{"compound": "delafossite CuCoO2", "space_group": "R-3m", "method": "r2SCAN meta-GGA", "crystallographic density Dx [g/cm³]": 6.56, "formation energy ΔEcp relative to the most competing phases [meV per atom]": -57, "cohesive energy (E_coh) [eV/atom]": 4.69}